Simulation summary

Within SevenNet-0 (machine-learned potential), B2 ScAg (space group Pm-3m) is found to have a compression modulus of 76 GPa.
In the lab, CsCl (Fm-3m) shows a melting point of 646 °C, or 919 K (β, NaCl type). Within r²SCAN, rock-salt CsCl (space group Fm$\bar{3}$m) is found to have a melting point of 820.1 K.
Ag1 Cl4 In1 (space group C2/m, no. 12) (+1.5% biaxial strain in the (100) plane, other dimensions held) was studied in PBE+D3(BJ), where its strain energy per atom equals 1.825 meV per atom and its mean biaxial stress (tension positive) equals 0.917 GPa.
monoclinic Fe$_3$Ni$_3$Se$_8$ (space group C2/m) (under biaxial strain of -1.5% in the (001) plane) was studied in optB88-vdW, where its magnetization M equals 0.14 μB/atom.